- AlN3Sc2 (space group C2/m, no. 12): TPSS computed band gap 0.43 eV